First-principles data

Calculations on Ni substituting for Sn in L12 Pt3Sn in Pm-3m (1 in 8) with r2SCAN yield an electronic density of states near the Fermi level (within about 0.4 eV) of 0.513 states/eV per atom, a spin polarization near EF of -23.24 % and a largest local spin magnetic moment μ_spin of 1.264 μB.

Calculations on CdBe2S3 in Cc with r2SCAN yield a V/N of 17.5 Å³ per atom.

With r2SCAN, we obtain for the (11-20) face of GaInP2 in R-3m (9.9 Å thick film) an E_vac − E_CBM of 4.11 eV.

Calculations on the (100) face of TiSr2O3F2 in P4/nmm (9.4 Å thick film) with HSE06 yield a calculated Eg^dir of 4.750 eV.

Calculations on TiPt3Si6 in P3m1 with HSE06 yield a calculated E_gap of 0.00 eV.

With HSE06, we obtain for Au substituting for Cd in AgCuCdSiTe4 in I-4 (1 in 5) a calculated HOMO-LUMO gap of 0.000 eV.

Calculations on Sc2In2GaN5 in R3m with HSE06 yield a heat of formation of -0.75 eV per atom.

Calculations on Cu substituting for Zn (site 2 of 2) in Cd2ZnTe3 in P1 (1 in 4) with r2SCAN yield an energy of substitution of 1.37 eV.

With r2SCAN+D3(BJ)-ATM+SOC, we obtain for a substitutional Bi impurity at the Y site in HfY2N3 in I4/mmm (1/10 substitution) an electronic density of states near the Fermi level (within about 0.4 eV) of 0.179 states/eV per atom.

Calculations on a neutral Al-on-Sb antisite defect (next to 1 Al and 3 Ga) in AlGa5As3Sb3 in P3m1 (48-site supercell, all Δμ = 0 relative to the elemental phases) with PBEsol+D3 (remark: doubtful: it includes the strain energy of another functional's geometry) yield a defect formation enthalpy ΔHf of 1.35 eV.

Calculations on InGeI3 in Cmcm with HSE06 yield a calculated E_gap of 2.20 eV.

With r2SCAN, we obtain for a substitutional Pd impurity at the Ag site (next to 5 Ag and 7 Au) in Ag5Au7 in C2/m (1/15 substitution) an electronic density of states near the Fermi level (within about 0.4 eV) of 0.254 states/eV per atom.

With vdW-DF3-opt1, we obtain for the (110) face of ZnHf3O in Cmcm (6.4 Å thick film) (remark: doubtful: it includes the strain energy of another functional's geometry) an E_surf of 2.12 J/m^2.

Calculations on a neutral N vacancy defect (site 4 of 5) in Al5InN5P in Cm (supercell size: 36 atoms) with r2SCAN yield a displacement d_max of the most displaced host atom of 0.207 Å.

Calculations on a substitutional I impurity at the Se site (site 8 of 8) in Ga3In5Se8 in Pm (1/16 substitution) with r2SCAN+D3(BJ) yield a length of lattice vector a of 6.823 Å, a unit-cell parameter b of 3.936 Å, a cell length c of 16.75 Å, a mean dopant-site bond length (CN = 3) of 2.990 Å and a ΔV/V (per-atom volumes) of 1.829 %.

Calculations on the (110) face of InLaMgSr in F-43m (8.4 Å thick film) with HSE06 yield a work function φ of 3.31 eV.

Calculations on the (110) face of AlMo4Nb5 in P4/mmm (6.9 Å thick film) with r2SCAN+SOC (remark: doubtful: it includes the strain energy of another functional's geometry) yield an E_surf of 2.62 J/m^2.

Calculations on a substitutional C impurity at the N site in NiSrSiN in P4/nmm (1/8 substitution) with PBEsol yield an energy of substitution of 3.25 eV.

With r2SCAN, we obtain for the (110) face of InSrBa in F-43m (5.8 Å thick film) a work function φ of 2.53 eV.

With MACE-MPA-0 (machine-learned potential), we obtain for NiGe2 in Fm-3m a frequency of the lowest Γ-point optical mode (negative values denote imaginary frequencies) of 168.8 cm⁻¹.

With r2SCAN+rVV10, we obtain for Al3Ru4Ti in I4/mmm an electronic density of states near the Fermi level (within about 0.4 eV) of 0.655 states/eV per atom.

Calculations on AuPd2Ba in R-3m with PBEsol yield a frequency of the lowest Γ-point optical mode (negative values denote imaginary frequencies) of 39.26 cm⁻¹.

With SCAN+rVV10, we obtain for a neutral Ba vacancy defect in PtMnBaO6 in P312 (54-site supercell, all Δμ = 0 relative to the elemental phases) (remark: doubtful: it includes the strain energy of another functional's geometry) a defect formation enthalpy ΔHf of 10.70 eV.

With MACE-MPA-0 (machine-learned potential), we obtain for the (001) face of FeSc4Te in C2/c (10.1 Å thick film) an E_surf of 1.14 J/m^2.